Computed values

Compound; Space group; Functional; Remark; Density of states within about 0.2 eV of the Fermi level [states/eV per atom]; Spin polarisation near the Fermi level [%]; Shear modulus (Hill average) [GPa]; Young's modulus (Hill average) [GPa]; Largest spin moment on one atom [μB]; Poisson's ratio (Hill average)
iron silicide Fe5Si; Cmmm; DFT (PBEsol); doubtful: it relaxed to a cell whose proportions differ from the given one's by over 8%; 0.807; 20.21; 114.9; 297.1; 2.257; 0.293